First-principles data

Formula  Case  Method  Nearest nonbonded approach of adsorbate Si to surface F [Å]  Largest change in d(Si–H) from the free to the adsorbed molecule [Å]
SiH4 over fluorinated rutile GeO2(110) bearing F at 5.6 nm⁻² in terminal and 5.6 nm⁻² in bridging sites  0.93 intact molecules per nm²  r2SCAN+rVV10  3.09  0.003